Calculated properties

| compound | space group | case | measured | theory | result |
|---|---|---|---|---|---|
| Hf3Te4 | C2/m | - | - | r2SCAN+rVV10 | crystallographic density Dx 9.44 g cm⁻³; decomposition energy (negative if stable) 20 meV atom⁻¹; E_coh 5.17 eV/atom; electronic density of states at the Fermi level N(EF) 0.42 per eV per atom |
| 4H-SiC | P63mc | - | band gap = 3.2 eV (4H, indirect) | DD-r2SCANH | computed band gap 3.5 eV |
| ordered Hg0.2Zn0.8Se | R3m | - | - | the study of doping limits (r2SCAN, against HSE06's band edges) | n-type doping limit below the CBM 0.21 eV; p-type Fermi level limit above Ev -0.37 eV |
| Ga4O2(BO4)(BO3) | Pmn21 | - | Ga4O2(BO4)(BO3) (C2/m): band gap = 4.46 eV (powder, sol-gel synthesis) | DD-r2SCANH with spin-orbit coupling | computed band gap 6.7 eV |
| GaGeO3 | P-31m | Sb-on-Ge substitution | - | r2SCAN, against HSE06's band edges | defect donor level below the conduction band edge 0.95 eV; depth of the defect's deepest level from the nearer band edge 0.95 eV; defect emission peak energy 1.64 eV; classical capture barrier 0.50 eV |
| La18Ni12O41 | Cm | Na in an interstitial position | - | r2SCAN+U | change in cell volume induced by one extra sodium atom 16.9 Å³; change in total magnetization of the cell upon insertion of one Na atom 0.00 Bohr magnetons |
| Ba2ZnMoO6 | Fm-3m | - | - | DFT (r2SCAN) | crystallographic density Dx 6.62 g cm⁻³; decomposition energy (negative if stable) -7 meV atom⁻¹; E_coh 5.40 eV/atom |
| Zn5In2S8 | I-4m2 | (213) surface | - | DFT (r2SCAN) | γ_surf 0.6 J/m² |